Calculated properties

| Compound | System | Method | Shortest bond length of Cd at its most favourable position at the domain wall [angstrom] | Bader charge of Cd at its most stable site at the domain wall [e] | Distance from Cd to its nearest bonded neighbor in the preferred domain [angstrom] | Bader atomic charge of Cd in the domain where it is most stable [e] |
|---|---|---|---|---|---|---|
| Cd-for-Al substitution at the (11-20) 180° domain wall of wurtzite-structure AlN | wall: armchair IDB, defect charge: -1, wall area per defect: 107 Å² | r²SCAN+rVV10 | 2.16 | 0.96 | 2.16 | 0.96 |